With HSE06-D3(BJ)//r2SCAN+rVV10, we obtain for MoCl5 adsorbed on a full inhibitor layer of tris(dimethylamino)(methyl)silane (bound by SiMe(NMe2)3 + H* → SiC5H15N2* + C2H7N; 1.4 per nm²), less one molecule per cell, on amorphous SiO2 with 4.1 OH per nm² (1.45 nm² cell) (remark: not checked against measurements; one patch of a glass that a learned potential made; the slab has a lower form) a molecular adsorption energy (negative if bound) of -1.32 eV.